First-principles data

We ran TASK on a Si dangling bond (backed by three Si, a centre of the Pb family) near the interface of SiO₂ on Si(111) (1.1 Å from interface 1 on the Si side) (remark: one site in one model; the same calculation in HSE06 failed its lab check) and found that its thermodynamic transition level ε(0/-1) relative to the Si valence band maximum is 0.88 eV.